First-principles data

| Formula | Symmetry | Functional | Incompressibility [GPa] |
|---|---|---|---|
| C10H14INO3 | P-1 | r2SCAN+rVV10 | 12 |
| Ta2AgZn intermetallic | Cmm2, orthorhombic | r²SCAN | 149 |
| HfTi2Zn9 | R-3m | r²SCAN | 118 |
| OsGa2 intermetallic | Fddd, orthorhombic | r²SCAN | 202 |
| Rb2Ba3Cu2Sb2S10 | C2/m, monoclinic | r2SCAN+rVV10 | 35 |
| barium praseodymium zinc sulfide (BaPr2ZnS5) | I4/mcm, tetragonal | r²SCAN | 66 |
| lanthanum yttrium sulfide (La3YS6) | R-3, rhombohedral | r2SCAN+rVV10 | 64 |
| LaMgGa4 intermetallic | P6/mmm, hexagonal | r²SCAN | 68 |
| niobium vanadium germanide (Nb2V3Ge) | P63/mmc, hexagonal | r²SCAN | 191 |
| Hf4RhIr3 intermetallic | I4/mmm, tetragonal | r²SCAN | 189 |
| C12H4B2Br2Cl4 | C2/c, monoclinic | r2SCAN+rVV10 | 12 |
| BaSr2Te3 | P-3m1 | r2SCAN+rVV10 | 35 |
| lithium uranium molybdenum oxide (Li2UMo2O10) | P-1, triclinic | r²SCAN | 23 |
| MgHfRhGa intermetallic | F-43m, cubic | r²SCAN | 130 |
| La2Zn3Al5 intermetallic | P-4m2, tetragonal | r²SCAN | 77 |
| KMo2O2Cl7 | C2/c, monoclinic | r2SCAN+U+rVV10 | 14 |
| Mo2Ni6Rh intermetallic | C2/m, monoclinic | r²SCAN | 255 |
| Rb2GeSi3O9 | P63/m | r²SCAN | 94 |
| V2CrMn3 intermetallic | P4/mmm, tetragonal | r²SCAN | 93 |
| MnGaAl3 intermetallic | Imma, orthorhombic | r²SCAN | 84 |
| barium magnesium silicide (BaMg4Si3) | P4/mmm, tetragonal | r²SCAN | 55 |
| C2H4AgN3S2 | P21/c | r2SCAN+rVV10 | 20 |
| barium strontium fluoride (BaSr2F8) | Immm, orthorhombic | r²SCAN | 64 |
| RbSb2F7 | P21/c, monoclinic | r2SCAN+rVV10 | 24 |